Simulation summary

| Crystal | Symmetry | System | Method | Remark | Surface energy per unit area [J/m²] |
|---|---|---|---|---|---|
| CuWO₄ (001) | No. 14 | 7.9 Å thick film | DFT (PBEsol) | not the ground state | 0.8 |
| NaBi₃O₄Br₂ (110) | No. 38 | 7.8 Å thick film | PET-OMat-S+D3(BJ) (machine-learned potential) | - | 0.8 |
| ordered Ta₀.₂₅Nb₀.₇₅Ru (110) | No. 123 | 10.7 Å thick film | DFT (PBEsol) | - | 2.6 |
| Mn₂Fe₃Pd₃Ni₂ (110) | No. 99 | 7.6 Å thick film | DFT (PBEsol) | not the ground state | 2.0 |
| PtNiZn₃ (001) | No. 15 | 6.4 Å thick film | HSE06 hybrid DFT | doubtful: it includes the strain energy of another functional's geometry | 1.3 |
| LaBiO₂Se (110) | No. 11 | 10.3 Å thick film | SevenNet-l3i5 (machine-learned potential) | - | 0.4 |
| Sc3AsTe | P21/m | (010) surface, 7.9 Å film | r2SCAN meta-GGA | - | 1.2 |
| Ni₂GaSi (110) | No. 123 | 7.9 Å thick film | MACE-MPA-0 (machine-learned potential) | - | 0.9 |